Simulation summary

## zirconium(IV) silicate (ZrSiO4) (#141), substitutional gold impurity at the zirconium site
r2SCAN results
remark: the spin is unsure
number of unpaired electrons per defect of charge +3: 0.0
number of unpaired electrons per defect of charge +1: 0.0
number of unpaired electrons per defect of charge 0: 1
number of unpaired electrons per defect of charge -1: 0.0
number of unpaired electrons per defect of charge -2: 1
number of unpaired electrons per defect of charge -3: 0.0

## ferroelectric LiNbO3 (R3c), Cd on Nb's site
r2SCAN results
remark: the spin is unsure
number of unpaired electrons per defect of charge +3: 2
number of unpaired electrons per defect of charge +2: 1
number of unpaired electrons per defect of charge +1: 0.0
number of unpaired electrons per defect of charge -2: 1
number of unpaired electrons per defect of charge -3: 0.0
μ_Cd in the PAW sphere at defect charge state q = +3: 0.02 μ_B

## Al8SbAs7 (F-43m), Ni on Al's site, an ordered alloy, on the 16e site with 3 As + 1 Sb neighbours at a mean 2.49 Å
r2SCAN results
number of unpaired electrons per defect of charge -1: 2
μ_Ni in the PAW sphere at defect charge state q = -1: 1.14 μ_B

## boron nitride (BN) (#216), silicon interstitial
r2SCAN results
remark: the spin is unsure; a lower state may be missing; the guest may have taken a host atom's site
number of unpaired electrons per defect of charge +4: 0.0
number of unpaired electrons per defect of charge +2: 0.0
number of unpaired electrons per defect of charge +1: 1
number of unpaired electrons per defect of charge 0: 0.0
number of unpaired electrons per defect of charge -1: 1
μ_Si in the PAW sphere at defect charge state q = +1: 0.06 μ_B